ordered Mg₀.₅Zn₀.₅Se in P4̄m2, no. 115, Auᵢ, ordered alloy / HSE06 / r_min(Au–Se), charge state q = +1: 2.40 Å / r_min(Au–Mg), charge state q = -1: 2.71 Å